tetragonal MnFeNi₆ in P4/mmm, no. 123 / r2SCAN (remark: doubtful: it includes the strain energy of another functional's geometry) / formation enthalpy: -0.15 eV per atom
Ti2W5 in Fmmm, +0.75% uniaxial strain along [001] / PBEsol / cell parameter a: 3.138 Å / unit-cell edge length b: 4.475 Å / c-axis length: 31.36 Å / density ρ: 15.31 g/cc / average nearest-neighbor distance: 2.726 Å / minimum first-shell distance around W: 2.725 Å
rhombohedral GaIn₆P₇ in R3m, no. 160, -2.4% biaxial strain in the (0001) plane, other dimensions held / PBEsol / hole conductivity effective mass (directional harmonic mean): 0.158 m_e / strain energy per atom: 15.40 meV atom⁻¹ / avg. in-plane stress (+ = tension): -4.392 GPa
trigonal MoPtSeTe₃ in P3m1, no. 156 / r2SCAN / mean density of states in a window of roughly ±0.2 eV centred on E_F: 0.495 states/eV per atom
K2Na3Br5 in I4/mmm, on the lattice of K2Na3Cl5 / PBEsol / static ε_r: 5.4
tetragonal Pb₃Ti₂SnO₉ in P4mm, no. 99, -0.75% biaxial strain in the (001) plane / HSE06 (remark: doubtful: it includes the strain energy of another functional's geometry) / strain energy per atom: -1.068 meV atom⁻¹
hexagonal YSc in P6̄m2, no. 187, +1.2% biaxial strain in the (0001) plane / PBE (remark: doubtful) / mean Fermi velocity ⟨v_F⟩: 2.443 10⁵ m/s
MnNBr in P-6m2, at 2 GPa / LDA (remark: not the ground state) / maximum local spin moment: 4.663 Bohr magnetons